{"formula": "Bi2GeO5", "sg": "Cm, No. 8", "xc": "DFT-r2SCAN", "field gradient Vzz (Bi) [×10²¹ V/m²]": -42.8, "field gradient's asymmetry (Bi)": 0.58, "quadrupole coupling size (Bi) [MHz]": 436, "highest NQR line (Bi) [MHz]": 70.7, "field gradient Vzz (Ge) [×10²¹ V/m²]": 7.20, "field gradient's asymmetry (Ge)": 0.39}
{"formula": "L12 ScGa3", "sg": "Pm-3m", "xc": "DFT-r2SCAN", "field gradient Vzz (Sc) [×10²¹ V/m²]": 0.00, "field gradient Vzz (Ga) [×10²¹ V/m²]": 6.70, "field gradient's asymmetry (Ga)": 0.00, "quadrupole coupling size (Ga) [MHz]": 27.7, "highest NQR line (Ga) [MHz]": 13.9}
{"formula": "Mg7Rh", "sg": "R-3m, No. 166", "xc": "DFT-r2SCAN", "field gradient Vzz (Rh) [×10²¹ V/m²]": 1.23, "field gradient's asymmetry (Rh)": 0.00}
{"formula": "BaCa2Ga2Al3", "sg": "P63/mmc", "xc": "DFT-r2SCAN", "field gradient Vzz (Ba) [×10²¹ V/m²]": -1.29, "field gradient's asymmetry (Ba)": 0.00, "quadrupole coupling size (Ba) [MHz]": 7.36, "highest NQR line (Ba) [MHz]": 3.68, "field gradient Vzz (Ca) [×10²¹ V/m²]": -0.06, "field gradient's asymmetry (Ca)": 0.00}
{"formula": "As2F14H2Mg", "sg": "P-1, No. 2", "xc": "r2SCAN+rVV10", "field gradient Vzz (Mg) [×10²¹ V/m²]": -0.72, "field gradient's asymmetry (Mg)": 0.59, "quadrupole coupling size (Mg) [MHz]": 3.48, "highest NQR line (Mg) [MHz]": 0.986, "field gradient Vzz (As) [×10²¹ V/m²]": 3.14, "field gradient's asymmetry (As)": 0.70}
{"formula": "BiO6Pt3", "sg": "Cmmm, No. 65", "xc": "DFT-r2SCAN", "field gradient Vzz (Bi) [×10²¹ V/m²]": -4.86, "field gradient's asymmetry (Bi)": 0.59, "quadrupole coupling size (Bi) [MHz]": 49.5, "highest NQR line (Bi) [MHz]": 8.02}
{"formula": "CaCrFeP2", "sg": "I-4m2", "xc": "DFT-r2SCAN", "field gradient Vzz (Ca) [×10²¹ V/m²]": -1.19, "field gradient's asymmetry (Ca)": 0.00, "quadrupole coupling size (Ca) [MHz]": 1.17, "highest NQR line (Ca) [MHz]": 0.251, "field gradient Vzz (Cr) [×10²¹ V/m²]": 2.92, "field gradient's asymmetry (Cr)": 0.00}
{"formula": "AcBr6CsMn", "sg": "P-31c, No. 163", "xc": "r2SCAN+U+rVV10", "field gradient Vzz (Cs) [×10²¹ V/m²]": -2.33, "field gradient's asymmetry (Cs)": 0.00, "quadrupole coupling size (Cs) [MHz]": 0.193, "highest NQR line (Cs) [MHz]": 0.041, "field gradient Vzz (Mn) [×10²¹ V/m²]": -0.59, "field gradient's asymmetry (Mn)": 0.00}
{"formula": "BaGaLaSe4", "sg": "P2_1/m, No. 11", "xc": "r2SCAN+rVV10", "field gradient Vzz (Ba) [×10²¹ V/m²]": -5.25, "field gradient's asymmetry (Ba)": 0.51, "quadrupole coupling size (Ba) [MHz]": 29.9, "highest NQR line (Ba) [MHz]": 15.6, "field gradient Vzz (La) [×10²¹ V/m²]": -9.34, "field gradient's asymmetry (La)": 0.98}
{"formula": "Cr2O6Pt", "sg": "Pnnm, No. 58", "xc": "r2SCAN+U", "field gradient Vzz (Cr) [×10²¹ V/m²]": 4.28, "field gradient's asymmetry (Cr)": 0.94, "quadrupole coupling size (Cr) [MHz]": 15.5, "highest NQR line (Cr) [MHz]": 8.82}
{"formula": "Na2AgAsSe4", "sg": "I-4", "xc": "r2SCAN+rVV10", "field gradient Vzz (Ag) [×10²¹ V/m²]": 12.8, "field gradient's asymmetry (Ag)": 0.00, "field gradient Vzz (As) [×10²¹ V/m²]": 0.98, "field gradient's asymmetry (As)": 0.00, "quadrupole coupling size (As) [MHz]": 7.37, "highest NQR line (As) [MHz]": 3.69}
{"formula": "Ca2ZnWN4", "sg": "Pmn21", "xc": "DFT-r2SCAN", "field gradient Vzz (Ca) [×10²¹ V/m²]": -3.20, "field gradient's asymmetry (Ca)": 0.22, "quadrupole coupling size (Ca) [MHz]": 3.16, "highest NQR line (Ca) [MHz]": 0.673, "field gradient Vzz (Zn) [×10²¹ V/m²]": -1.92, "field gradient's asymmetry (Zn)": 0.59}
{"formula": "K2LiNbO4", "sg": "P2_1/c, No. 14", "xc": "DFT-r2SCAN", "field gradient Vzz (Li) [×10²¹ V/m²]": 0.118, "field gradient's asymmetry (Li)": 0.61, "quadrupole coupling size (Li) [MHz]": 0.114, "highest NQR line (Li) [MHz]": 0.060, "field gradient Vzz (Nb) [×10²¹ V/m²]": -5.31, "field gradient's asymmetry (Nb)": 0.51}
{"formula": "InNb", "sg": "I4/mmm, No. 139", "xc": "DFT-r2SCAN", "field gradient Vzz (Nb) [×10²¹ V/m²]": 5.51, "field gradient's asymmetry (Nb)": 0.83, "quadrupole coupling size (Nb) [MHz]": 42.6, "highest NQR line (Nb) [MHz]": 6.68, "field gradient Vzz (In) [×10²¹ V/m²]": 14.8, "field gradient's asymmetry (In)": 0.76}
{"formula": "Cl6InNiTl", "sg": "P312, No. 149", "xc": "r2SCAN+U+rVV10", "field gradient Vzz (In) [×10²¹ V/m²]": 1.24, "field gradient's asymmetry (In)": 0.00, "quadrupole coupling size (In) [MHz]": 23.1, "highest NQR line (In) [MHz]": 3.84, "field gradient Vzz (Cl) [×10²¹ V/m²]": -11.2, "field gradient's asymmetry (Cl)": 0.51}
{"formula": "CeKLiO3", "sg": "P2_1/m, No. 11", "xc": "DFT-r2SCAN", "field gradient Vzz (K) [×10²¹ V/m²]": -1.97, "field gradient's asymmetry (K)": 0.08, "quadrupole coupling size (K) [MHz]": 2.87, "highest NQR line (K) [MHz]": 1.44, "field gradient Vzz (Li) [×10²¹ V/m²]": 0.12, "field gradient's asymmetry (Li)": 0.45}